DFT results

Calculations on AsNO (Cc) with r2SCAN (remark: without LO-TO splitting) yield a maximum zone-center phonon frequency (no LO-TO splitting) of 1010 1/cm.
With PET-OMat-S (machine-learned potential), we obtain for intermetallic RhCu<sub>3</sub> (Cmmm) (remark: without LO-TO splitting) a maximum zone-center phonon frequency (no LO-TO splitting) of 263 1/cm.
Calculations on RhGaS (rhodium gallium sulfide) (Pmn2<sub>1</sub>) (+1% [010] uniaxial strain) with PBEsol (remark: without LO-TO splitting) yield a maximum zone-center phonon frequency (no LO-TO splitting) of 406 1/cm.
Calculations on LaAlTe<sub>2</sub> (lanthanum aluminum telluride) (Pm) (-3.6% [001] uniaxial strain) with HSE06 (remark: without LO-TO splitting) yield a maximum zone-center phonon frequency (no LO-TO splitting) of 300 1/cm.
Calculations on Be<sub>3</sub>Zn<sub>5</sub>S<sub>7</sub>Se (P3m1) with r2SCAN (remark: without LO-TO splitting) yield a maximum zone-center phonon frequency (no LO-TO splitting) of 631 1/cm.
With PBEsol, we obtain for LiCo<sub>2</sub>P<sub>2</sub> (lithium cobalt phosphide) (I4/mmm) (same cell size and shape as MgCo<sub>2</sub>P<sub>2</sub>) (remark: without LO-TO splitting) a maximum zone-center phonon frequency (no LO-TO splitting) of 498 1/cm.
Calculations on MnCoTe (manganese cobalt telluride) (F-43m) (-3% [111] uniaxial strain) with PBEsol (remark: without LO-TO splitting) yield a maximum zone-center phonon frequency (no LO-TO splitting) of 270 1/cm.
With MACE-MPA-0 (machine-learned potential), we obtain for Fe<sub>2</sub>Co<sub>3</sub>Ge (iron cobalt germanide) (P-3m1) (-2% [0001] uniaxial strain) (remark: without LO-TO splitting) a maximum zone-center phonon frequency (no LO-TO splitting) of 274 1/cm.
With r2SCAN, we obtain for Pb4HgS5 (R-3m) (remark: without LO-TO splitting) a maximum zone-center phonon frequency (no LO-TO splitting) of 240 1/cm.
Calculations on intermetallic TiNiAgAl (F-43m) (P = 8 GPa) with PBEsol (remark: without LO-TO splitting) yield a maximum zone-center phonon frequency (no LO-TO splitting) of 302 1/cm.
With r2SCAN, we obtain for MoWAl4 (Cmmm) (remark: without LO-TO splitting) a maximum zone-center phonon frequency (no LO-TO splitting) of 341 1/cm.
With r2SCAN, we obtain for Cd<sub>4</sub>MgSTe<sub>4</sub> (R3m) (remark: without LO-TO splitting) a maximum zone-center phonon frequency (no LO-TO splitting) of 279 1/cm.